formula & space group & method & result \\
\hline
CsK2BN2 & I4/mmm, #139 & r2SCAN & volume 21.1 A^3/atom \\
silver alloyed with 1% copper and having 40 nm grains with Σ5(310) boundaries & - & VASP (PBEsol) with Borisov's relation & Ea(Ag) at the annealed GB coverage 0.368 eV; energy of segregation -0.227 eV \\
Heusler Pd2MnGe & Fm-3m & r2SCAN & formation energy -0.42 eV atom⁻¹ \\
ZrO2: monoclinic ZrO2 with 1 C and 1 Y added, and 1 Zr removed, in charge state −1, structure d6d95b & - & our DFT code (PBEsol) & energy relative to the starting structure -0.14 eV \\